Simulation summary

At the DFT-PBEsol level, MgZrTe2 (P6_3/mmc, no. 194) (under an applied pressure of 2 GPa) (remark: doubtful: the gap is so narrow that the bands may be inverted) shows a directional harmonic mean hole mass ⟨1/m_h*⟩⁻¹ of 0.695 m₀. At the rVV10 level, C9H4ClN3S2 (P2_1/c, no. 14) shows a directional harmonic mean hole mass ⟨1/m_h*⟩⁻¹ of 2.835 m₀, a G_H of 4.30 GPa, a polycrystalline Young's modulus (Hill) of 11.72 GPa and a Poisson's ratio (Hill) of 0.363. According to DFT-PBEsol, CaNiBr6 (R-3, no. 148) has a directional harmonic mean hole mass ⟨1/m_h*⟩⁻¹ of 0.758 m₀, a G_H of 9.82 GPa, a polycrystalline Young's modulus (Hill) of 26.70 GPa, a C11 of 44.21 GPa and a C12 of 21.99 GPa. According to r²SCAN+D3(BJ), ScSb3Se4Te2 (Cm, no. 8) (-2% [010] uniaxial strain) has a directional harmonic mean hole mass ⟨1/m_h*⟩⁻¹ of 0.494 m₀, an E_strained − E_unstrained of 2.635 meV per atom and a uniaxial stress (tension positive) of -1.451 GPa. According to DFT-PBEsol, zinc-blende Si0.5Ge0.5 (+2% [001] uniaxial strain) has a directional harmonic mean hole mass ⟨1/m_h*⟩⁻¹ of 0.143 m₀, an E_strained − E_unstrained of 2.867 meV per atom and a uniaxial stress (tension positive) of 2.240 GPa. At the rev-vdW-DF2 level, nitrogen (P6_3/mmc, no. 194) ((0001) biaxial strain, ε = +1%) (remark: doubtful) shows a directional harmonic mean hole mass ⟨1/m_h*⟩⁻¹ of 3.327 m₀. According to SCAN, HfTiNi2Si2 (R3m) has a directional harmonic mean hole mass ⟨1/m_h*⟩⁻¹ of 0.857 m₀. At the DFT-HSE06 level, lanthanum scandate (P2/c, no. 13) (remark: doubtful) shows a directional harmonic mean hole mass ⟨1/m_h*⟩⁻¹ of 2.146 m₀. According to PBEsol+SOC, CsCoS2 (R3m) has a directional harmonic mean hole mass ⟨1/m_h*⟩⁻¹ of 1.886 m₀. According to DFT-r2SCAN, CaNbVO6 (Cm, no. 8) (strained +1.5% in shear between [010] and [100]) (remark: doubtful) has a directional harmonic mean hole mass ⟨1/m_h*⟩⁻¹ of 3.912 m₀. At the DFT-PBEsol level, Pb2STe (R3m) (+0.5% biaxial strain in the (0001) plane) (remark: doubtful) shows a directional harmonic mean hole mass ⟨1/m_h*⟩⁻¹ of 0.115 m₀. At the DFT-HSE06 level, LiSc2BiO6 (R3) (-2.25% biaxial strain in the (0001) plane, other dimensions held) (remark: doubtful) shows a directional harmonic mean hole mass ⟨1/m_h*⟩⁻¹ of 1.704 m₀. At the r²SCAN+D3(BJ) level, C3H3ClN2O3 (P2_1/m, no. 11) (remark: doubtful) shows a directional harmonic mean hole mass ⟨1/m_h*⟩⁻¹ of 3.503 m₀. At the rVV10 level, carbon diselenide (P4_2/mnm, no. 136) (under an applied pressure of 3 GPa) (remark: doubtful) shows a directional harmonic mean hole mass ⟨1/m_h*⟩⁻¹ of 0.520 m₀. Experimentally, TlBr (Pm-3m) has a hole mass of 0.7 m_e (cubic, polaron). According to DFT-PBEsol, CsCl-type thallium bromide (Pm-3m, no. 221) has a directional harmonic mean hole mass ⟨1/m_h*⟩⁻¹ of 0.312 m₀. According to DFT-r2SCAN, manganese(II) chloride (P4/nbm, no. 125) (remark: doubtful) has a directional harmonic mean hole mass ⟨1/m_h*⟩⁻¹ of 3.061 m₀. At the DFT-PBEsol level, ordered BeHg0.5Zn0.5Te0.5Se1.5 (Cm, no. 8) ((001) biaxial strain, ε = -0.8%) shows a directional harmonic mean hole mass ⟨1/m_h*⟩⁻¹ of 0.254 m₀, an E_strained − E_unstrained of 1.021 meV per atom and a mean in-plane stress σ_∥ (positive = tensile) of -0.885 GPa. According to DFT-r2SCAN, LiCd2InSe4 (I-42m) (+3% biaxial strain in the (001) plane, other dimensions held) has a directional harmonic mean hole mass ⟨1/m_h*⟩⁻¹ of 0.417 m₀, an E_strained − E_unstrained of 12.35 meV per atom and a mean in-plane stress σ_∥ (positive = tensile) of 2.278 GPa. According to DFT-PBEsol, potassium hexabromoplatinate(IV) (P4/mnc, no. 128) (+2.25% biaxial strain in (001), no Poisson relaxation) (remark: doubtful) has a directional harmonic mean hole mass ⟨1/m_h*⟩⁻¹ of 1.184 m₀. At the WC level, SrSbAsO6 (P312) (remark: doubtful) shows a directional harmonic mean hole mass ⟨1/m_h*⟩⁻¹ of 4.692 m₀. At the DFT-r2SCAN level, cubic calcium metasilicate perovskite (Pm-3m, no. 221) ((001) biaxial strain, ε = -2.25%) (remark: doubtful) shows a directional harmonic mean hole mass ⟨1/m_h*⟩⁻¹ of 0.893 m₀. At the rSCAN level, C2H10N2OSe3W (P21/c) (on the lattice of C2H10N2OS3W) shows a directional harmonic mean hole mass ⟨1/m_h*⟩⁻¹ of 2.472 m₀. At the DFT (LDA) level, InGaMgO4 (R3m, no. 160) ((0001) biaxial strain, ε = -0.8%) (remark: doubtful) shows a directional harmonic mean hole mass ⟨1/m_h*⟩⁻¹ of 2.696 m₀. At the DFT-r2SCAN level, Sr3SiO (Pnma, no. 62) ((001) biaxial strain, ε = -2.4%) shows a directional harmonic mean hole mass ⟨1/m_h*⟩⁻¹ of 0.168 m₀, an E_strained − E_unstrained of 9.836 meV per atom and a mean in-plane stress σ_∥ (positive = tensile) of -2.570 GPa.